Calculated properties

| formula | case | functional | remark | new chlorine–zinc bond length in the product [Å] |
|---|---|---|---|---|
| fluorinated w-ZnO(10-10) (11.9 F/nm²) | ligand transfer F* + TaCl5 → Cl* + TaFCl4, which hands Cl to a top Zn atom (originally bonded to 4 F and 1 O), 1.34 nm² slab cell | r2SCAN+rVV10 | the surface is metastable, as it has a lower form | 2.29 |